Formula & Symmetry & System & Theory & Remark & b(⁹¹Zr) (axial hf coupling, A∥ = a + 2b) [MHz] \\
\hline
monoclinic ZrO2 & P2_1/c & O vacancy paired with a Nb substitutional on Zr (V_O–Nb_Zr), charge 0, spin 1/2, on the O site with 4 Zr at a mean 2.21 Å, about C1 symmetry, nucleus: Zr with 6 O at 2.04 to 2.25 Å, 3.46 Å from the atom with the most spin & HSE06 & hardly checked against measurements for such a metal; the isotropic part lacks core polarization & -0.92 \\
HfZrO4 & Pc & N substitutional on O paired with a N substitutional on O (N_O–N_O), polar orthorhombic phase, Hf and Zr in alternate (001) planes, charge +1, spin 1/2, on the O site with 1 Hf and 2 Zr at a mean 2.11 Å and the O site with 1 Hf and 2 Zr at a mean 2.11 Å, about C1 symmetry, nucleus: Zr with 6 O at 2.11 to 2.34 Å and 1 N at 2.19 Å, 3.03 Å from the atom with the most spin & HSE06 & the isotropic part lacks core polarization & -7.89 \\
monoclinic HfO2 & - & Zr substitutional on Hf paired with a Sn substitutional on Hf (Zr_Hf–Sn_Hf), charge -1, spin 1/2, about C1 symmetry, nucleus: Zr with 7 O at 2.02 to 2.27 Å, part of the defect, 3.87 Å from the atom with the most spin & r2SCAN on HSE06 geometries & this charge is never the stable one; the isotropic part lacks core polarization; in a test radical the isotropic part was over 25% off the all-electron value & -0.93 \\